{"compound": "Hf2SiGeO8", "space_group": "I-4m2", "method": "DFT-LDA", "alloy formation enthalpy from the I41/amd parent compounds HfSiO₄ and HfGeO₄ [meV atom⁻¹]": 6.742}